Calculated properties

| Crystal | Space group | System | Method | Remark | Result |
|---|---|---|---|---|---|
| monoclinic ZrO2 | #14 | silicon substituting for zirconium neighboring tantalum substituting for zirconium, charge +1, atom: Ta with 7 O at 1.95 to 2.24 Å, part of the defect | PBEsol ΔSCF on r²SCAN geometries | such values missed their lab check, which had only other elements; the frozen core may make Ta's shifts 10 to 20% too large | core-level Ta 4f binding-energy shift (relative to Ta on Zr's site at charge +1) -0.34 eV |
| HfZrO4 | Pc | N on O's site next to Ta on Hf's site, polar orthorhombic phase, Hf and Zr in alternate (001) planes, charge +2, on the O site with 2 Hf at 2.04 to 2.13 Å and 1 Zr at 2.17 Å, atom: Ta with 6 O at 1.97 to 2.10 Å and 1 N at 2.13 Å, part of the defect | r²SCAN ΔSCF | such values missed their lab check, which had only other elements; the frozen core may make Ta's shifts 10 to 20% too large | core-level Ta 4f binding-energy shift (relative to Ta on Hf's site at charge +1) -0.05 eV; initial-state part of the Ta 4f shift (relative to Ta on Hf's site at charge +1) -0.05 eV; final-state (screening) part of the Ta 4f shift (relative to Ta on Hf's site at charge +1) 0.00 eV |